First-principles data

cubic GaAs, substitutional Y on the Ga site, charge 0, atom: Ga with 4 As at 2.43 to 2.46 Å, 4.1 Å from the defect by DFT (r2SCAN) -> Bader charge of Ga (ground state) 0.67 e, change in the Bader charge of Ga (from the perfect crystal) 0.00 e